| Compound | Space group | Case | Theory | Remark | Result |
|---|---|---|---|---|---|
| wurtzite ZnO | P63mc | Au on Zn's site | r²SCAN with HSE06 band edges | such peaks were too low in GaN; this method missed its lab check on levels | luminescence peak if a centre of charge -1 captures a hole radiatively 1.18 eV |
| bare Cu(111) | - | reaction MoCp2H2 → MoH(C5H5)2* + H* (MoCp2H2 = bis(cyclopentadienyl)dihydridomolybdenum), 0.88 nm² cell | rev-vdW-DF2//r²SCAN+rVV10 | r2SCAN+rVV10 missed its lab check on barriers | energy barrier with respect to the adsorbed state 0.60 eV; ΔE‡ relative to the separated reactants -0.49 eV |
| In2 Mg5 | Ibam, #72 | DFT-r2SCAN optimised structure, c_0 < a_0 < b_0 | r²SCAN + Boltzmann transport with a constant relaxation time | this method missed its lab check on Hall coefficients for a constant mean free path | normal Hall coefficient at 295 K (low field along a, negative for n-type conduction) -1.32 ×10⁻¹⁰ m³/C; 295 K ordinary Hall coeff. (low field, B along b, − for electrons, + for holes) -1.67 ×10⁻¹⁰ m³/C; ordinary weak-field Hall coefficient at 295 K with the field along the c axis (negative for electron-like carriers) 0.217 ×10⁻¹⁰ m³/C; direction-averaged ordinary low-field Hall coefficient R_H at 295 K (negative for electrons) -0.926 ×10⁻¹⁰ m³/C |
| the gas-phase reaction InH2F → InH + HF | - | - | transition-state theory on PBE0-D3(BJ) | not checked against measurements | log10 k∞ (s⁻¹) at 200 °C -5.3; log10 k∞ (s⁻¹) at 300 °C -2.0; log10 k∞ (s⁻¹) at 400 °C 0.3 |